Simulation summary

| Formula | Space group | Method | Hole-band spin splitting [meV] | Linear spin-splitting coefficient for holes [eV Å] | Magnitude of the conduction-band spin splitting [meV] | CB spin-splitting coefficient α [eV Å] |
|---|---|---|---|---|---|---|
| TlBC4N4 | I4_1/a, no. 88 | r²SCAN + SOC | 0.00 | 0.00 | 0.00 | 0.00 |